Computed values

BaCrNiAs2 in I-4m2, +3.6% biaxial strain in the (100) plane, other dimensions held by PET-OMat-S (machine-learned potential) → E_strained − E_unstrained 22.34 meV/atom, mean in-plane normal stress in the tension-positive convention 4.305 GPa